DFT results

ωB97M-V/C-PCM//B3LYP-D4 gives the aqueous cleavage of the Ti-N bond of Ti(NH2)3-NHTi(NH2)3 (a cluster model of a nitrogen-rich nitride of Ti) by HF2⁻ (microsolvated by 3 extra waters, 1 mol/L etchant, metal binds the entering ligand first) (remark: this method missed its lab check; rough, as its top isn't a saddle; the metal has fewer neighbors than in many solids, so may react far more easily than its film; the metal may hold too few waters; ωB97M-V's barriers on metals are below measured ones; forms with a further bridge, which can be much lower, were left out) a log10(k_Eyring/s⁻¹) per bond at 25 °C with 1 mol/L etchant of 6.7. r2SCAN-D4/SMD//B3LYP-D4 predicts that the aqueous cleavage of the Si-O bond of Si(CH3)F2-OSiH3 (a cluster model of a low-k organosilicate) by water (helped by H3PO4) (3 further explicit waters, etchant at 1 mol/L, associative path) (remark: this method missed its lab check; the change with temperature is unreliable) has a log10(k_Eyring/s⁻¹) per bond at 80 °C with 1 mol/L etchant of 3.2 and a log10(k_Eyring/s⁻¹) per bond at 160 °C with 1 mol/L etchant of 3.1. PBE0-D3(BJ)/SMD//B3LYP-D4 predicts that the Ge–H bond of Ge(SiH₃)₃–H, a SiGe cluster model, cleaved by water with NH₃ assisting, in water (direct mechanism with no adduct intermediate, 3 additional explicit waters, etchant concentration 1 mol/L) (remark: this method missed its lab check; the change with temperature is unreliable; ωB97M-V's barriers for Ge and SiGe are far above those from measured etch rates) has a log10(k_Eyring/s⁻¹) per bond at 80 °C with 1 mol/L etchant of -8.4. r2SCAN-D4/SMD//B3LYP-D4 gives HF-induced splitting of MoO₂(OH)-OMoO₂OH (MoO₃ model cluster) at its Mo–O bond under aqueous conditions (microsolvated by 2 extra waters, 1 mol/L etchant, metal binds the entering ligand first) (remark: this method missed its lab check; the change with temperature is unreliable; the metal has fewer neighbors than in many solids, so may react far more easily than its film; the metal may hold too few waters; ωB97M-V's barriers on metals are below measured ones; forms with a further bridge, which can be much lower, were left out) a log10(k_Eyring/s⁻¹) per bond at 80 °C with 1 mol/L etchant of 6.7.